DFT results

When gaseous GeMe2Br (name: bromodimethylgermanium) is calculated with CCSD(T)//ωB97X-D3(BJ) (remark: not checked against measurements), the vertical ionization energy is 7.91 eV, the adiabatic ionization energy is 6.88 eV, the vertical electron affinity is 1.35 eV, the adiabatic electron affinity is 2.17 eV and the anion vertical detachment energy is 2.78 eV.
We ran transition-state theory with Eckart tunneling on ωB97M-V//ωB97X-D3(BJ) on the gas-phase reaction HfI4 + SiF(OSiH3)3 → HfFI3 + SiI(OSiH3)3 (second reactant: a molecular model of a fluoride; surface modeled: silica) (remark: not checked against measurements; another of the model's groups binds in the highest saddle, which may lie too low) and found that its log10 of the reaction probability per collision (100 °C, high-pressure limit) is -13.5, its log10 of the reaction probability per collision (200 °C, high-pressure limit) is -12.2, its log10 of the reaction probability per collision (300 °C, high-pressure limit) is -11.2 and its log10 of the reaction probability per collision (400 °C, high-pressure limit) is -10.5.
We ran HSE06 on r²SCAN geometries on an O atom (bonded to 1 In, 1 Ga and 2 Zn; 3.03 Å from the defect) at interstitial H (charge -1; as H on metal; nearest metals Zn at 1.7 Å, In at 1.9 Å, Zn at 2.7 Å, Ga at 2.9 Å and Zn at 3.4 Å) in amorphous InGaZnO_x (In/Ga/Zn molar ratio 1/1/2) (remark: such values missed their lab check; a learned potential made the glass; usually not the lowest form at this charge; includes a lasting rearrangement of the glass) and found that its quadrupole coupling C_Q of ¹⁷O is -4.09 MHz.
We ran r²SCAN+rVV10//rev-vdW-DF2 on the dissociation step *CH₃NCH → *CH₃N + *CH on the (110) facet of CoAl terminated by both Al and Co (remark: the same calculation in rev-vdW-DF2 missed its lab check; the slab's lower magnetic state isn't used) and found that its activation barrier from the adsorbed reactant is 1.11 eV.
When the Mg_Si–V_N complex in beta-Si₃N₄ (3-fold Si-coordinated N site, mean distance 1.73 Å, total magnetic moment 0 μB for q = +1 and 1 μB for q = 0) is calculated with r²SCAN + one-dimensional multiphonon theory with HSE06 coupling (remark: a lower electronic state was found; one charge is never the lowest (negative U); the carrier changes its orbital on the way; from an extrapolated curve; other routes probably dominate; depends on where the coupling is taken; such values missed their lab check badly, and real capture can be far faster), the direct multiphonon capture cross-section at 300 K (electron capture at charge +1) is 5.3e-21 cm².
We ran transition-state theory on CCSD(T)//PBE0-D3(BJ) on the gas-phase reaction GeCl3(NHiPr) → GeHCl3 + HN=CMe2 (remark: not checked against measurements) and found that its log10 of the high-pressure rate constant in s⁻¹ (200 °C) is -17.6, its log10 of the high-pressure rate constant in s⁻¹ (300 °C) is -12.3 and its log10 of the high-pressure rate constant in s⁻¹ (400 °C) is -8.5.
We ran scalar-relativistic r²SCAN on an isolated system of one neutral argon atom and one neutral platinum atom (different orbitals for different spins, lowest state found) and found that its expectation value of S² (0.7 Å apart) is 0.00, its expectation value of S² (0.8 Å apart) is 0.00, its expectation value of S² (0.9 Å apart) is 0.00, its expectation value of S² (1 Å apart) is 0.00, its expectation value of S² (1.1 Å apart) is 0.00 and its expectation value of S² (1.2 Å apart) is 0.00.
When the reaction O-H* + Hf(OiPr)4 → O-Hf(OiPr)3* + iPrOH (Hf(OiPr)4 = tetraisopropoxohafnium) at a full inhibitor layer of (dimethylamino)trimethylsilane (bound by SiMe3(NMe2) + H* → SiC3H9* + C2H7N; 2.8 per nm²) on amorphous SiO₂ with 4.1 OH/nm² (1.45 nm² supercell, gas pressure 10 Pa) is calculated with transition-state theory on HSE06-D3(BJ)//r²SCAN+rVV10 (remark: not checked against measurements; one patch of a glass that a learned potential made; the slab has a lower form; with estimated vibrations), the log10 of the net rate per site in s⁻¹, ignoring competing reactions (150 °C) is -12.9, the log10 of the net rate per site in s⁻¹, ignoring competing reactions (250 °C) is -11.7 and the log10 of the net rate per site in s⁻¹, ignoring competing reactions (350 °C) is -10.9.